PdHg (space group P213, no. 198), relaxed using the r2SCAN functional
functional: LAK + Boltzmann transport with a constant mean free path
remark: the same calculation in r2SCAN missed its lab check
Hall carrier concentration n_H at 295 K (from the magnitude of the mean R_H): 3.51 ×10²² cm⁻³
μ_Hall/ℓ (T = 295 K, MFP ℓ in nm): 1.33 cm²/(V s)

CaPd2Si2 (space group I4/mmm, no. 139), relaxed using the r2SCAN functional
functional: HSE06 + Boltzmann transport with a constant mean free path
remark: the same calculation in r2SCAN missed its lab check
Hall carrier concentration n_H at 295 K (from the magnitude of the mean R_H): 13.9 ×10²² cm⁻³
μ_Hall/ℓ (T = 295 K, MFP ℓ in nm): 0.402 cm²/(V s)

Pd5Pb3 (space group C2/c, no. 15), r2SCAN-optimized geometry, lattice parameters a > b > c
functional: HSE06 + Boltzmann transport with a constant mean free path
remark: the same calculation in r2SCAN missed its lab check
Hall carrier concentration n_H at 295 K (from the magnitude of the mean R_H): 17.9 ×10²² cm⁻³
μ_Hall/ℓ (T = 295 K, MFP ℓ in nm): 0.196 cm²/(V s)

Sc5Rh2In4 (space group Pbam, no. 55), structure optimized with r2SCAN, axes chosen so that b > a > c
functional: r2SCAN + Boltzmann transport with a constant mean free path
remark: this method missed its lab check; the bands' parts of the mean Hall coefficient nearly cancel, so unequal scattering could change even its sign; so anisotropic that a polycrystal's value can lie far from the mean
Hall carrier concentration n_H at 295 K (from the magnitude of the mean R_H): 5.80 ×10²² cm⁻³
μ_Hall/ℓ (T = 295 K, MFP ℓ in nm): 0.474 cm²/(V s)

OsO2 (space group Pa-3), r2SCAN structure
functional: HSE06 + Boltzmann transport with a constant mean free path
remark: the same calculation in r2SCAN missed its lab check
Hall carrier concentration n_H at 295 K (from the magnitude of the mean R_H): 0.882 ×10²² cm⁻³
μ_Hall/ℓ (T = 295 K, MFP ℓ in nm): 4.30 cm²/(V s)

ThCr2Si2-type YIr2Si2, relaxed using the r2SCAN functional
functional: LAK + Boltzmann transport with a constant mean free path
remark: the same calculation in r2SCAN missed its lab check
Hall carrier concentration n_H at 295 K (from the magnitude of the mean R_H): 1.78 ×10²² cm⁻³
μ_Hall/ℓ (T = 295 K, MFP ℓ in nm): 2.03 cm²/(V s)

MoSi2-type Au2Al (space group I4/mmm, no. 139), relaxed using the r2SCAN functional
functional: r2SCAN + Boltzmann transport with a constant mean free path
remark: this method missed its lab check; the lattice has imaginary phonons at 295 K in one or more functionals
Hall carrier concentration n_H at 295 K (from the magnitude of the mean R_H): 3.56 ×10²² cm⁻³
μ_Hall/ℓ (T = 295 K, MFP ℓ in nm): 1.58 cm²/(V s)

post-perovskite NaIrO3, r²SCAN geometry, a < c < b setting
functional: LAK + Boltzmann transport with a constant mean free path
remark: the same calculation in r2SCAN missed its lab check; so anisotropic that a polycrystal's value can lie far from the mean; numerically unsure, as it hardly conducts in one direction
Hall carrier concentration n_H at 295 K (from the magnitude of the mean R_H): 2.44 ×10²² cm⁻³

Hf3Sb (space group I-4, no. 82), relaxed using the r2SCAN functional
functional: r2SCAN + spin-orbit coupling + Boltzmann transport with a constant mean free path
remark: the same calculation in r2SCAN missed its lab check; so anisotropic that a polycrystal's value can lie far from the mean
Hall carrier concentration n_H at 295 K (from the magnitude of the mean R_H): 0.841 ×10²² cm⁻³
μ_Hall/ℓ (T = 295 K, MFP ℓ in nm): 1.61 cm²/(V s)

Hf2PbC (space group P63/mmc), r2SCAN structure
functional: LAK + Boltzmann transport with a constant mean free path
remark: the same calculation in r2SCAN missed its lab check; so anisotropic that a polycrystal's value can lie far from the mean
Hall carrier concentration n_H at 295 K (from the magnitude of the mean R_H): 5.19 ×10²² cm⁻³
μ_Hall/ℓ (T = 295 K, MFP ℓ in nm): 0.917 cm²/(V s)

Zr3NiO (space group Cmcm, no. 63), r²SCAN geometry, a < c < b setting
functional: PBEsol + Boltzmann transport with a constant mean free path
remark: the same calculation in r2SCAN missed its lab check
Hall carrier concentration n_H at 295 K (from the magnitude of the mean R_H): 3.80 ×10²² cm⁻³
μ_Hall/ℓ (T = 295 K, MFP ℓ in nm): 1.04 cm²/(V s)

Cr5B3 (space group I4/mcm, no. 140), relaxed using the r2SCAN functional
functional: PBEsol + Boltzmann transport with a constant mean free path
remark: the same calculation in r2SCAN missed its lab check
Hall carrier concentration n_H at 295 K (from the magnitude of the mean R_H): 4.97 ×10²² cm⁻³
μ_Hall/ℓ (T = 295 K, MFP ℓ in nm): 1.65 cm²/(V s)

Ti2Rh6B (space group Fm-3m, no. 225), relaxed using the r2SCAN functional
functional: LAK + Boltzmann transport with a constant mean free path
remark: the same calculation in r2SCAN missed its lab check
Hall carrier concentration n_H at 295 K (from the magnitude of the mean R_H): 49.7 ×10²² cm⁻³
μ_Hall/ℓ (T = 295 K, MFP ℓ in nm): 0.114 cm²/(V s)

Li2MgTl (space group Fm-3m), r2SCAN structure
functional: r2SCAN + spin-orbit coupling + Boltzmann transport with a constant mean free path
remark: the same calculation in r2SCAN missed its lab check
Hall carrier concentration n_H at 295 K (from the magnitude of the mean R_H): 6.00 ×10²² cm⁻³
μ_Hall/ℓ (T = 295 K, MFP ℓ in nm): 0.837 cm²/(V s)

L21 Ru2NbAl, relaxed using the r2SCAN functional
functional: r2SCAN + Boltzmann transport with a constant mean free path
remark: this method missed its lab check; its Fermi surface is small, so slight doping could change this greatly; it has a gap, or nearly one, in some functional, so may be no metal; the bands' parts of the mean Hall coefficient nearly cancel, so unequal scattering could change even its sign
Hall carrier concentration n_H at 295 K (from the magnitude of the mean R_H): 0.338 ×10²² cm⁻³
μ_Hall/ℓ (T = 295 K, MFP ℓ in nm): 0.828 cm²/(V s)

NaAuIn2 (space group Cmcm, no. 63), r²SCAN geometry, a < c < b setting
functional: PBEsol + Boltzmann transport with a constant mean free path
remark: the same calculation in r2SCAN missed its lab check; the mean Hall coefficient's sign depends on the scattering that is assumed
Hall carrier concentration n_H at 295 K (from the magnitude of the mean R_H): 9.44 ×10²² cm⁻³
μ_Hall/ℓ (T = 295 K, MFP ℓ in nm): 0.389 cm²/(V s)